Simulation summary

Compound	System	Functional	B-H distance (forming bond) [Å]	B-H Mayer bond order (forming bond)
transition state of the gas-phase ligand exchange WH2Cp2 + BCl3 → WHCp2Cl + BHCl2	on the singlet surface	ωB97X-D3(BJ)	1.22	0.75